Calculated properties

## vacant oxygen site near the boundary between amorphous Al₂O₃ and the (2̄01) face of β-phase Ga₂O₃, distance to interface 1 = 1.4 Å, in a-Al₂O₃, Al coordination number 3
HSE results
remark: one site in one model; a lower structure may be missing; this method missed its lab check
transition level above valence band of β-Ga2O3 (+2/0): 3.83 eV
transition level below conduction band of β-Ga2O3 (+2/0): 0.36 eV
transition level above valence band of amorphous Al2O3 (+2/0): 3.15 eV
transition level below conduction band of amorphous Al2O3 (+2/0): 2.29 eV

## interstitial H near the interface of amorphous SiO2 on β-Ga2O3(-201), 5.2 Å into the β-Ga2O3 from interface 2, bonded to 1 O at charge +1, bonded to 2 Ga at charge -1
HSE results
remark: one site in one model; its depth differs with its charge; this method missed its lab check
transition level above valence band of β-Ga2O3 (+1/-1): 3.96 eV
transition level below conduction band of β-Ga2O3 (+1/-1): 0.24 eV
transition level above valence band of amorphous SiO2 (+1/-1): 4.36 eV
transition level below conduction band of amorphous SiO2 (+1/-1): 3.12 eV